DFT results

crystal & case & method & remark & energy of the crystal that it was cut from relative to the bulk monoclinic (P21/c) phase [meV per cation] \\
\hline
unsupported (112) nanosheet comprising 3 cationic layers of t-ZrO$_2$ (P42/nmc) & indexed on a 3.6 × 3.6 × 5.2 Å cell, bare, held to its symmetry & one-shot HSE06 on r2SCAN+rVV10 orbitals and geometries & not checked against measurements & 96.6 \\
unsupported (112) nanosheet comprising 8 cationic layers of t-Hf$_{0.5}$Zr$_{0.5}$O$_2$ (P42/nmc) & indexed on a 3.6 × 3.6 × 5.2 Å cell, Hf and Zr in alternate planes, 2×1 cell, bare & one-shot HSE06 on r2SCAN+rVV10 orbitals and geometries & not checked against measurements & 125.9 \\
free-standing (001) slab of polar orthorhombic (Pca21) HfO$_2$ with 6 cation layers & polar axis c, with 2 HCl taken up on each face per 26 Å² cell, faces named by its polarization as cut & one-shot HSE06 on r2SCAN+rVV10 orbitals and geometries & not checked against measurements & 71.9 \\